Calculated properties

chalcopyrite CuGaSe2, ε_biax = +0.8% in the (001) plane by PBEsol => strain normal to the (001) plane -0.983 %
tetragonal PbTiO3 (P4mm, no. 99), ε_biax = +1% in the (001) plane by PBEsol => strain normal to the (001) plane -2.378 %
Fe6GeSi (P4/mmm, no. 123), ε_biax = -1% in the (001) plane by PBE => strain normal to the (001) plane 1.395 %
HfV2H4 (I41/a, no. 88), ε_biax = -1% in the (001) plane by r2SCAN => strain normal to the (001) plane 1.156 %
WMoGeSi3 (P4mm, no. 99), ε_biax = -1% in the (001) plane by r2SCAN => strain normal to the (001) plane 0.379 %
Hf2ZrTiO8 (I-42m, no. 121), ε_biax = +1% in the (001) plane by PBE => strain normal to the (001) plane -0.595 %
La2O2Te (I4/mmm, no. 139), ε_biax = -2% in the (001) plane by PBE => strain normal to the (001) plane 1.510 %
TiNiSi2 (P4/mmm), +2% biaxial strain in the (001) plane by PBEsol => strain normal to the (001) plane -1.707 %
Rh3PtNi2Al6 (P4mm, no. 99), ε_biax = -0.75% in the (001) plane by r2SCAN => strain normal to the (001) plane 1.235 %
In2GaAs3 (I-4m2), +1.2% biaxial strain in the (001) plane by PBEsol => strain normal to the (001) plane -1.294 %
Ni6InAs (P4/mmm), -0.5% biaxial strain in the (001) plane by PBE => strain normal to the (001) plane 0.576 %
ZrSi3O8 (P-4m2, no. 115), ε_biax = -3% in the (001) plane by PBEsol => strain normal to the (001) plane 4.042 %
MoGeSi (I4mm, no. 107), ε_biax = +2% in the (001) plane by PBEsol => strain normal to the (001) plane -0.782 %
Sr2TiNbO6 (P4/mmm), -1.5% biaxial strain in the (001) plane by PBE => strain normal to the (001) plane 0.898 %
CaPd2P2 (I4/mmm, no. 139), ε_biax = +2% in the (001) plane by PBEsol => strain normal to the (001) plane -1.836 %
WNi (P4/mmm, no. 123), ε_biax = -3.6% in the (001) plane by PBEsol => strain normal to the (001) plane 4.771 %